Computed values

[r2SCAN] GaSiO₃ in I4₁/a: theoretical density = 3.08 g/cm^3, energy above the lowest-energy combination of other phases = 133 meV/atom, atomization energy per atom = 5.59 eV/atom
[r2SCAN] BaTb₂PdO₅ in P4/mbm: theoretical density = 8.48 g/cm^3, energy above the lowest-energy combination of other phases = -21 meV/atom
[r2SCAN+D4] 1T-NbTe₂: theoretical density = 6.98 g/cm^3, energy above the lowest-energy combination of other phases = 31 meV/atom, total DOS at the Fermi energy = 0.56 per eV per atom [experimental value: NbTe2 (hexagonal): density = 7.6 g/cm³ (298 K)]
[r2SCAN] Ti₆ZnGa in P6̄m2: theoretical density = 5.21 g/cm^3, energy above the lowest-energy combination of other phases = 184 meV/atom, atomization energy per atom = 4.11 eV/atom, total DOS at the Fermi energy = 0.99 per eV per atom